Calculated properties

Within a fit to the RPA's screening (on r2SCAN's bands), Sr6CdHf(BO3)6 (space group R-3) is found to have a screening wavenumber of 1.43 Å⁻¹.